Simulation summary

We ran GGA-PBEsol on YScCu2Si2 (Imm2) and found that its electronic DOS in a window of about ±0.4 eV centered on the Fermi energy is 0.454 states/eV per atom and its highest Gamma-point phonon wavenumber of the calculated cell is 374.4 cm^-1.

When monoclinic TaRh intermetallic (P21/m) is calculated with optB88-vdW, the electronic DOS in a window of about ±0.4 eV centered on the Fermi energy is 0.748 states/eV per atom.